First-principles data

Task: estimate the VASP (PBEsol with hybrid band edges) result for 4H-SiC, doped with 10^19 cm⁻³ Al, grown at 1400 °C with anion share 0.9 and 10^−4 bar of hydrogen, annealed at 1250 °C (remark: hydrogen from H2 or its compound with the anion, whichever gives it the lower chemical potential).
Answer: log₁₀ of the free-hole density nh in cm⁻³ 16.61, base-10 logarithm of the compensating charge per cubic centimeter 15.86, base-10 logarithm of the equilibrium solubility in cm⁻³ 19.00 and dopant chemical potential relative to saturation -0.00124 eV